Simulation summary

- As2 Si1, V(As) (q = 0) center (site 3 of 4) in a sheet, 48-site supercell: r²SCAN+rVV10 calculated max. energy gap near EF 0.705 eV, calculated highest occupied to lowest unoccupied eigenvalue gap 0.281 eV